DFT results

r²SCAN predicts that Sc4NiAu3 (P4/mmm) has a Drude plasma frequency of 5.62 eV, a Fermi velocity v_F (rms) of 6.01 ×10⁵ m/s, a figure of merit ρ_0λ of 9.78 ×10⁻¹⁶ Ω m², a lowest Drude plasma frequency of 5.58 eV, a max. plasma freq. of 5.64 eV and a ρλ product along the best axis of 9.29 ×10⁻¹⁶ Ω m².

r²SCAN predicts that double hexagonal close-packed Ce has a Drude plasma frequency of 4.15 eV, a Fermi velocity v_F (rms) of 3.08 ×10⁵ m/s, a figure of merit ρ_0λ of 9.56 ×10⁻¹⁶ Ω m², a lowest Drude plasma frequency of 4.12 eV, a max. plasma freq. of 4.22 eV and a ρλ product along the best axis of 9.29 ×10⁻¹⁶ Ω m².

r²SCAN gives orthorhombic LaMg3Ag (No. 62) a Drude plasma frequency of 3.16 eV, a Fermi velocity v_F (rms) of 3.73 ×10⁵ m/s, a figure of merit ρ_0λ of 20.8 ×10⁻¹⁶ Ω m², a lowest Drude plasma frequency of 2.11 eV, a max. plasma freq. of 4.55 eV and a ρλ product along the best axis of 11.0 ×10⁻¹⁶ Ω m².

r²SCAN+rVV10 predicts that monoclinic ordered La3IrTe1.5Se0.5 (No. 12) has a Drude plasma frequency of 1.77 eV, a Fermi velocity v_F (rms) of 2.70 ×10⁵ m/s, a figure of merit ρ_0λ of 47.4 ×10⁻¹⁶ Ω m², a lowest Drude plasma frequency of 1.13 eV, a max. plasma freq. of 2.10 eV and a ρλ product along the best axis of 33.8 ×10⁻¹⁶ Ω m².

r²SCAN predicts that V5Cr6Mn (Cmmm) has a Drude plasma frequency of 4.48 eV, a Fermi velocity v_F (rms) of 3.77 ×10⁵ m/s, a figure of merit ρ_0λ of 10.6 ×10⁻¹⁶ Ω m², a lowest Drude plasma frequency of 3.87 eV, a max. plasma freq. of 5.13 eV and a ρλ product along the best axis of 8.07 ×10⁻¹⁶ Ω m².

r²SCAN+rVV10 predicts that ZrSnSe3S (Pmn21) has a Drude plasma frequency of 0.76 eV, a Fermi velocity v_F (rms) of 2.34 ×10⁵ m/s, a figure of merit ρ_0λ of 214 ×10⁻¹⁶ Ω m², a lowest Drude plasma frequency of 0.32 eV, a max. plasma freq. of 0.98 eV and a ρλ product along the best axis of 128 ×10⁻¹⁶ Ω m².

r²SCAN gives monoclinic La2Pt5Ge (No. 8) a Drude plasma frequency of 3.79 eV, a Fermi velocity v_F (rms) of 5.43 ×10⁵ m/s, a figure of merit ρ_0λ of 20.1 ×10⁻¹⁶ Ω m², a lowest Drude plasma frequency of 2.61 eV, a max. plasma freq. of 4.71 eV and a ρλ product along the best axis of 14.4 ×10⁻¹⁶ Ω m².

r²SCAN gives cubic Sc4O (No. 221) a Drude plasma frequency of 2.79 eV, a Fermi velocity v_F (rms) of 3.08 ×10⁵ m/s, a figure of merit ρ_0λ of 20.3 ×10⁻¹⁶ Ω m² and a spin polarization P of the electric current of 23 %.